Simulation summary

We ran HSE06 on $\mathrm{Ca_{Bi}}$ in BiSbTe$_{3}$ in P2/m (an ordered alloy) and found that its closest calcium–tellurium distance, charge state -1 is 3.14 angstrom and its Ca displacement from the ideal lattice site, charge state -1 is 0.10 angstrom.